Simulation summary

compound & symmetry & system & theory & remark & result \\
\hline
OH⁻ attack in water that cleaves the Ge–O bond of Ge(OH)F₂-OSiH₃ (a molecular model of SiGe oxide) & - & 3 further explicit waters, etchant at 1 mol/L, associative path & r2SCAN-D4/SMD//B3LYP-D4 & this method missed its lab check; the change with temperature is unreliable & log10 of the Eyring rate per bond in s⁻¹ (80 °C, 1 mol/L of etchant) 6.4 \\
PF₃-precovered Ru(0001) (2.9 PF₃ per nm²) with adsorbed (CH₃)₃CNH₂ & - & 1.02 nm² cell & rev-vdW-DF2 & this method missed its lab check on clean surfaces & adsorption energy (negative if bound) -1.68 eV; change in adsorption energy from the clean surface (positive if weaker) -0.24 eV \\
aqueous cleavage of the Si-Sb bond of Si(OH)3-SbH2 (a cluster model of antimony-doped silicon) by water & - & 3 further explicit waters, in pure water, associative path & PBE0-D3(BJ)/SMD//B3LYP-D4 & this method missed its lab check & Gibbs energy of the product complex relative to the separated reactants (25 °C) -57.6 kJ/mol \\
the gas-phase oxidative addition Ir(hfac)(CO)2 + CH3OH → IrH(CH3O)(hfac)(CO)2 & - & hfac: hexafluoroacetylacetonate & ωB97X-D3(BJ) & - & O-H distance (broken bond, in the product) 2.59 Å; O-H Mayer bond order (broken bond, in the product) 0.00; Ir-O distance (new bond in the product) 1.98 Å; Ir-O Mayer bond order (new bond in the product) 0.70; Ir-H distance (new bond in the product) 1.56 Å; Ir-H Mayer bond order (new bond in the product) 0.89 \\
alpha-quartz germanium oxide & P3₁21, no. 152 & Al dopant on a Ge site paired with an Al dopant on a Ge site (Al_Ge–Al_Ge), charge -1, spin 1/2, about C1 symmetry, nucleus: Ge with 4 O at 1.70 to 1.75 Å, 4.35 Å from the atom with the most spin & DD-PBE0 on HSE06 geometries & the isotropic part lacks core polarization & isotropic ⁷³Ge hyperfine coupling a 0.51 MHz; axial ⁷³Ge hyperfine coupling b (A∥ = a + 2b) -0.03 MHz \\
aqueous [Cu(H2PO2)(H2O)2] & - & distorted T-shaped, singlet, ligand bound by 1 O; ligand, in any protonation state: hypophosphite & B3LYP-D4/C-PCM with no outer waters & - & bond length from Cu to the ligand's O 1.912 Å; shortest bond length from Cu to water 1.971 Å; longest bond length from Cu to water 2.356 Å \\
Si–Si bond breaking by F⁻ attack on Si(SiH₃)(OH)₂-SiH₃ in water (cluster model for Si) & - & 1 further explicit water, etchant at 1 mol/L, associative path & ωB97M-V/C-PCM//B3LYP-D4 & this method missed its lab check; the change with temperature is unreliable; with so few waters the barrier may be far off & log10 of the Eyring rate per bond in s⁻¹ (80 °C, 1 mol/L of etchant) 10.1 \\
SiO₂(101) (α-cristobalite, 4.9 single silanols/nm²) & - & band of the symmetric C-H stretch of CH3 bonded to O (2 modes per cell) at the reacting site after the step O-Hf(OMe)3* + H2O → O-Hf(OH)(OMe)2* + MeOH (earlier: Hf(OMe)4 monomer binds at O-H and loses OMe as MeOH), 1.6 nm² cell & r2SCAN+rVV10 & such values missed their lab check in r2SCAN+rVV10; the product may have lower forms & harmonic wavenumber (intensity-weighted mean) 2984 cm-1; anharmonic wavenumber (Morse estimate) 2852 cm-1; harmonic wavenumber with D in place of H 2136 cm-1 \\